Calculated properties

HSE12 gives GaIrFe6 (R-3m, #166) a volume per atom of 13 Å3/atom.
r²SCAN gives MoTa2Ge2Si4 (C2, #5) (pressure: 6 GPa) a density of electronic states g(E) within roughly 0.2 eV on either side of the Fermi level of 0.289 states/eV per atom.